First-principles data

Calculations on the recoil ejection of F from the surface of clean amorphous InGaZnO₄ after addition of HF at 6.0 nm⁻² (kick along the outward normal to the F atom, which has 1 F-Zn and 1 F-In bonds to the surface and lies 0.38 Å below the highest atom, 1.16 nm² cell at 0 K, one trajectory after a recoil of 6.129 eV) with r²SCAN molecular dynamics (remark: the fragment may still share charge with the slab where its flight was stopped; a learned potential made the glass) yield a maximum restoring force on the F atom of 2.35 eV/Å, a height gained by the fluorine atom at the force maximum of 0.80 Å, an emission angle with respect to the normal at the moment the fluorine escapes the surface of 10 deg, a lateral KE of the ejected F as it comes clear of 0.05 eV, an instantaneous kinetic energy of the substrate atoms as the F breaks clear of 0.38 eV and a largest substrate-atom displacement u_max at the instant the emitted F gets clear of 0.40 Å.